Computed values

Formula, Space group, System, lab value, Functional, Remark, Result
TiMoSi2, Pmc21, "+2.25% biaxial strain in the (100) plane, other dimensions held", -, optB88-vdW, -, density of states within about 0.2 eV of the Fermi energy 0.872 states/eV per atom
K4NiCr2O6, C2/m, -, -, PBE+U, -, cell volume per atom 18.1 Å³/atom
γ-GaSe, R3m, -, "GaSe (phase not stated): hole mass = 0.5 m_e (density-of-states, approximate value, p-type, Hall constant)", r²SCAN, -, hole effective mass mh* harmonically averaged over directions 0.317 m0
ordered In0.75Ga0.25P, P-4m2, biaxially strained by +0.8% in the (001) plane, -, MACE-MPA-0+D3(BJ) (machine-learned potential), without LO-TO splitting, highest Γ-point phonon frequency 342 1/cm